DFT results

According to LAK on r2SCAN geometries, a Ga atom (bonded to 4 O; 3.84 Å from the defect) at interstitial H (charge -1; as a hydroxyl; nearest metals Ga at 2.4 Å, Zn at 2.5 Å, Zn at 2.5 Å, Zn at 2.9 Å and Ga at 3.1 Å) in amorphous InGaZnO4 with a low mass density of 5.53 g cm⁻³ (remark: such values missed their lab check; a learned potential made the glass; it may ionize in a larger cell; metals trap two of the electrons, and in HSE06 such forms are almost never as stable as charge +1; includes a lasting rearrangement of the glass; the sign means little, as η is near 1) has a C_Q(⁷¹Ga) of 13.2 MHz.